Formula; Case; Method; Remark; Result
the aqueous oxidation of the Si-Si bond of SiH3-SiH3 (a cluster model of silicon) by HO2⁻; 3 further explicit waters, etchant at 1 mol/L, multistep oxidation; ωB97M-V/SMD//B3LYP-D4; "this method missed its lab check; the change with temperature is unreliable"; "Gibbs energy barrier at 80 °C (largest rise from the reactants or any minimum reached first) 58.9 kJ/mol; log10 of the Eyring rate per bond in s⁻¹ (80 °C, 1 mol/L of etchant) 4.1"
aqueous cleavage of the Si-Si bond of SiH2(OH)-SiH2CH3 (a cluster model of carbon-doped silicon) by F⁻; 3 additional explicit water molecules, 1 M etchant, associative mechanism; ωB97M-V/SMD//B3LYP-D4; "this method missed its lab check; the change with temperature is unreliable"; "Gibbs energy barrier at 80 °C (largest rise from the reactants or any minimum reached first) 92.1 kJ/mol; log10 of the Eyring rate per bond in s⁻¹ (80 °C, 1 mol/L of etchant) -0.8"
the aqueous cleavage of the Sn-N bond of Sn(OH)3-NHSn(OH)3 (a cluster model of the oxidised surface of a nitride of Sn) by H2O2 (keeping its O-O bond); 3 further explicit waters, etchant at 1 mol/L, a path on which the metal first binds the new group; ωB97M-V/SMD//B3LYP-D4; "this method missed its lab check; the change with temperature is unreliable; a lower path may exist; the metal has fewer neighbors than in many solids, so may react far more easily than its film; the metal may hold too few waters; ωB97M-V's barriers on metals are below measured ones; forms with a further bridge, which can be much lower, were left out"; "Gibbs energy barrier at 80 °C (largest rise from the reactants or any minimum reached first) 102.1 kJ/mol; log10 of the Eyring rate per bond in s⁻¹ (80 °C, 1 mol/L of etchant) -2.2"
In–N bond cleavage in In(OH)F(H2O)-NHIn(OH)2(H2O) (a cluster model of InN) by HF in aqueous solution; with 3 extra explicit water molecules and 1 M etchant, route where the new group first attaches to the metal; ωB97M-V/SMD//B3LYP-D4; "this method missed its lab check; the change with temperature is unreliable; the metal has fewer neighbors than in many solids, so may react far more easily than its film; the metal may hold too few waters; ωB97M-V's barriers on metals are below measured ones; forms with a further bridge, which can be much lower, were left out"; "Gibbs energy barrier at 80 °C (largest rise from the reactants or any minimum reached first) 60.0 kJ/mol; log10 of the Eyring rate per bond in s⁻¹ (80 °C, 1 mol/L of etchant) 4.0"
aqueous cleavage of the Si-Si bond of SiH-Si at a corner of a ten-atom cage cut from silicon and capped with H, as on a (111) face (a cluster model of silicon) by F⁻; 3 additional explicit water molecules, 1 M etchant, associative mechanism; ωB97M-V/SMD//B3LYP-D4; "this method missed its lab check; the change with temperature is unreliable"; "Gibbs energy barrier at 80 °C (largest rise from the reactants or any minimum reached first) 114.5 kJ/mol; log10 of the Eyring rate per bond in s⁻¹ (80 °C, 1 mol/L of etchant) -4.1"
hydrolytic cleavage of the Si–H bond in SiH(SiH3)2-H (a cluster representing silicon) in liquid water; no further explicit waters, etchant at 1 mol/L, direct path with no adduct; ωB97M-V/SMD//B3LYP-D4; "this method missed its lab check; the change with temperature is unreliable"; "Gibbs energy barrier at 80 °C (largest rise from the reactants or any minimum reached first) 184.7 kJ/mol; log10 of the Eyring rate per bond in s⁻¹ (80 °C, in pure water) -14.5; Gibbs energy barrier at 160 °C (largest rise from the reactants or any minimum reached first) 192.0 kJ/mol; log10 of the Eyring rate per bond in s⁻¹ (160 °C, in pure water) -10.2"
aqueous cleavage of the Si-O bond of Si(CH3)3-OSiH3 (a cluster model of a low-k organosilicate) by water (helped by F⁻); adduct-free direct pathway, 1 M etchant, 3 added explicit waters; ωB97M-V/SMD//B3LYP-D4; "this method missed its lab check; the change with temperature is unreliable"; "Gibbs energy barrier at 80 °C (largest rise from the reactants or any minimum reached first) 125.2 kJ/mol; log10 of the Eyring rate per bond in s⁻¹ (80 °C, 1 mol/L of etchant) -5.7"
the aqueous cleavage of the Si-O bond of Si(OH)-O at a corner of the cage Si4O6, whose other corners bear H (a cluster model of SiO2) by HF; 3 further explicit waters, etchant at 1 mol/L, associative path; ωB97M-V/SMD//B3LYP-D4; "this method missed its lab check; the change with temperature is unreliable"; "Gibbs energy barrier at 80 °C (largest rise from the reactants or any minimum reached first) 54.0 kJ/mol; log10 of the Eyring rate per bond in s⁻¹ (80 °C, 1 mol/L of etchant) 4.9"
Ge–Si bond cleavage in Ge(GeH3)2(OH)-SiH3 (a cluster model of SiGe) by HF in aqueous solution; adduct-free direct pathway, 1 M etchant, 3 added explicit waters; ωB97M-V/SMD//B3LYP-D4; "this method missed its lab check; the change with temperature is unreliable; ωB97M-V's barriers for Ge and SiGe are far above those from measured etch rates"; "Gibbs energy barrier at 80 °C (largest rise from the reactants or any minimum reached first) 160.8 kJ/mol; log10 of the Eyring rate per bond in s⁻¹ (80 °C, 1 mol/L of etchant) -10.9"
OH⁻-mediated Si–O bond scission in the SiO2 model cluster Si(OH)3-OSiH3 in water; 1 further explicit water, etchant at 1 mol/L, associative path; ωB97M-V/SMD//B3LYP-D4; "this method missed its lab check; the change with temperature is unreliable; with so few waters the separated reactants lie too high, so the etchant seems too reactive"; "Gibbs energy barrier at 80 °C (largest rise from the reactants or any minimum reached first) 49.8 kJ/mol; log10 of the Eyring rate per bond in s⁻¹ (80 °C, 1 mol/L of etchant) 5.5"
rupture of the silicon-silicon bond in SiH(OSiH3)(SiH3)-SiH3 (a molecular model of native oxide on Si) on attack by the OH⁻ ion in water; 3 additional explicit water molecules, 1 M etchant, associative mechanism; ωB97M-V/SMD//B3LYP-D4; "this method missed its lab check; the change with temperature is unreliable; rough, as its top isn't a saddle"; "Gibbs energy barrier at 80 °C (largest rise from the reactants or any minimum reached first) 44.0 kJ/mol; log10 of the Eyring rate per bond in s⁻¹ (80 °C, 1 mol/L of etchant) 6.4"
GeCl(OH)2–OGeH3 + H2O (aqueous Ge–O cleavage, GeO2 cluster model); in neat water with 3 additional explicit waters, associative route; ωB97M-V/SMD//B3LYP-D4; "this method missed its lab check; the change with temperature is unreliable"; "Gibbs energy barrier at 80 °C (largest rise from the reactants or any minimum reached first) 37.4 kJ/mol; log10 of the Eyring rate per bond in s⁻¹ (80 °C, in pure water) 7.3; Gibbs energy barrier at 160 °C (largest rise from the reactants or any minimum reached first) 50.9 kJ/mol; log10 of the Eyring rate per bond in s⁻¹ (160 °C, in pure water) 6.8"
solution-phase oxidation by HO2⁻ of the Ge–Sn linkage in Ge(OH)3–SnH3 (a cluster mimicking GeSn, with water as solvent); stepwise oxidative pathway, 1 M etchant, 3 added explicit waters; ωB97M-V/SMD//B3LYP-D4; "this method missed its lab check; the change with temperature is unreliable"; "Gibbs energy barrier at 80 °C (largest rise from the reactants or any minimum reached first) 69.4 kJ/mol; log10 of the Eyring rate per bond in s⁻¹ (80 °C, 1 mol/L of etchant) 2.6"
the aqueous cleavage of the Si-O bond of SiH2(OSiH3)-OSiH3 (a cluster model of hydrogen silsesquioxane) by H3PO4; 3 further explicit waters, etchant at 1 mol/L, associative path; ωB97M-V/SMD//B3LYP-D4; "this method missed its lab check; the change with temperature is unreliable"; "Gibbs energy barrier at 80 °C (largest rise from the reactants or any minimum reached first) 81.0 kJ/mol; log10 of the Eyring rate per bond in s⁻¹ (80 °C, 1 mol/L of etchant) 0.9; Gibbs energy barrier at 160 °C (largest rise from the reactants or any minimum reached first) 98.1 kJ/mol; log10 of the Eyring rate per bond in s⁻¹ (160 °C, 1 mol/L of etchant) 1.1"
aqueous cleavage of the Si-O bond of SiF3-OSO2OH (a cluster model of SiO2 in sulfuric acid) by water; in neat water with 3 additional explicit waters, associative route; ωB97M-V/SMD//B3LYP-D4; "this method missed its lab check; the change with temperature is unreliable"; "Gibbs energy barrier at 80 °C (largest rise from the reactants or any minimum reached first) 16.5 kJ/mol; log10 of the Eyring rate per bond in s⁻¹ (80 °C, in pure water) 10.4; Gibbs energy barrier at 160 °C (largest rise from the reactants or any minimum reached first) 17.9 kJ/mol; log10 of the Eyring rate per bond in s⁻¹ (160 °C, in pure water) 10.8"
aqueous cleavage of the Si-Cl bond of Si(OSiH3)3-Cl (a cluster model of SiO2 with leftover Cl) by water; direct pathway with no adduct intermediate, in pure water, 3 extra water molecules treated explicitly; ωB97M-V/SMD//B3LYP-D4; "this method missed its lab check; the change with temperature is unreliable"; "Gibbs energy barrier at 80 °C (largest rise from the reactants or any minimum reached first) 55.6 kJ/mol; log10 of the Eyring rate per bond in s⁻¹ (80 °C, in pure water) 4.6; Gibbs energy barrier at 160 °C (largest rise from the reactants or any minimum reached first) 68.9 kJ/mol; log10 of the Eyring rate per bond in s⁻¹ (160 °C, in pure water) 4.7"
the aqueous cleavage of the Si-C bond of Si(CH3)2(OH)-CH3 (a cluster model of a low-k organosilicate) by acid hydrolysis with H3O⁺; 3 further explicit waters, etchant at 1 mol/L, dissociative path; ωB97M-V/SMD//B3LYP-D4; "this method missed its lab check; the change with temperature is unreliable; probably too high, as the hydronium must stay beside the bond"; "Gibbs energy barrier at 80 °C (largest rise from the reactants or any minimum reached first) 169.8 kJ/mol; log10 of the Eyring rate per bond in s⁻¹ (80 °C, 1 mol/L of etchant) -12.2; Gibbs energy barrier at 160 °C (largest rise from the reactants or any minimum reached first) 184.8 kJ/mol; log10 of the Eyring rate per bond in s⁻¹ (160 °C, 1 mol/L of etchant) -9.3"
aqueous cleavage of the Hf-O bond of Hf(OH)3-OZr(OH)3 (a cluster model of doped or mixed HfO2) by HF with H3O⁺; with 3 extra waters treated explicitly, 1 mol L⁻¹ preassembled etchant, metal first coordinates the incoming group; ωB97M-V/SMD//B3LYP-D4; "this method missed its lab check; the change with temperature is unreliable; another path, with a much lower barrier, may be taken instead; the metal has fewer neighbors than in many solids, so may react far more easily than its film; the metal may hold too few waters; ωB97M-V's barriers on metals are below measured ones; forms with a further bridge, which can be much lower, were left out"; "Gibbs energy barrier at 80 °C (largest rise from the reactants or any minimum reached first) 71.8 kJ/mol; log10 of the Eyring rate per bond in s⁻¹ (80 °C, 1 mol/L of preassociated etchant) 2.2"
the aqueous cleavage of the Si-O bond of Si(OH)3-OSi(OH)3 (a cluster model of SiO2) by F⁻; 1 further explicit water, etchant at 1 mol/L, associative path; ωB97M-V/SMD//B3LYP-D4; "this method missed its lab check; the change with temperature is unreliable; with so few waters the separated reactants lie too high, so the etchant seems too reactive"; "Gibbs energy barrier at 80 °C (largest rise from the reactants or any minimum reached first) 47.0 kJ/mol; log10 of the Eyring rate per bond in s⁻¹ (80 °C, 1 mol/L of etchant) 5.9"
aqueous cleavage of the Si-B bond of SiH2(OH)-BH3⁻ (a cluster model of boron-doped silicon) by HF2⁻; adduct-free direct pathway, 1 M etchant, 3 added explicit waters; ωB97M-V/SMD//B3LYP-D4; "this method missed its lab check; the change with temperature is unreliable; continuum solvation is poor at so high a charge"; "Gibbs energy barrier at 80 °C (largest rise from the reactants or any minimum reached first) 127.0 kJ/mol; log10 of the Eyring rate per bond in s⁻¹ (80 °C, 1 mol/L of etchant) -5.9"
Si–O bond-breaking step in the wet etching of SiO2 (modeled by the Si(OSiH3)3-OH cluster) by aqueous HF with acetic acid; 3 extra explicit H2O, [preassociated etchant] = 1 M, associative mechanism; ωB97M-V/SMD//B3LYP-D4; "this method missed its lab check; the change with temperature is unreliable"; "Gibbs energy barrier at 80 °C (largest rise from the reactants or any minimum reached first) 65.5 kJ/mol; log10 of the Eyring rate per bond in s⁻¹ (80 °C, 1 mol/L of preassociated etchant) 3.2"
In–O bond cleavage in In(OH)F(H2O)-OIn(OH)2(H2O) (a cluster model of In2O3) by HCl in aqueous solution; with 3 extra waters treated explicitly, 1 mol L⁻¹ preassembled etchant, metal first coordinates the incoming group; ωB97M-V/SMD//B3LYP-D4; "this method missed its lab check; the change with temperature is unreliable; the metal has fewer neighbors than in many solids, so may react far more easily than its film; the metal may hold too few waters; ωB97M-V's barriers on metals are below measured ones; forms with a further bridge, which can be much lower, were left out"; "Gibbs energy barrier at 80 °C (largest rise from the reactants or any minimum reached first) 45.6 kJ/mol; log10 of the Eyring rate per bond in s⁻¹ (80 °C, 1 mol/L of preassociated etchant) 6.1"
aqueous cleavage of the Hf-O bond of Hf(OH)3-OTi(OH)3 (a cluster model of doped or mixed HfO2) by water; hydrolysis in pure water, 3 additional explicit water molecules; ωB97M-V/SMD//B3LYP-D4; "this method missed its lab check; the change with temperature is unreliable; the metal has fewer neighbors than in many solids, so may react far more easily than its film; the metal may hold too few waters; ωB97M-V's barriers on metals are below measured ones; forms with a further bridge, which can be much lower, were left out"; "Gibbs energy barrier at 80 °C (largest rise from the reactants or any minimum reached first) 78.3 kJ/mol; log10 of the Eyring rate per bond in s⁻¹ (80 °C, in pure water) 1.3; Gibbs energy barrier at 160 °C (largest rise from the reactants or any minimum reached first) 81.3 kJ/mol; log10 of the Eyring rate per bond in s⁻¹ (160 °C, in pure water) 3.1"
OH⁻ attack on SiH2(SiH3)–F (molecular model of silicon after a halogen etch) in water with rupture of the Si–F bond; 3 additional explicit water molecules, 1 M etchant, associative mechanism; ωB97M-V/SMD//B3LYP-D4; "this method missed its lab check; the change with temperature is unreliable; rough, as its top isn't a saddle"; "Gibbs energy barrier at 80 °C (largest rise from the reactants or any minimum reached first) 43.2 kJ/mol; log10 of the Eyring rate per bond in s⁻¹ (80 °C, 1 mol/L of etchant) 6.5"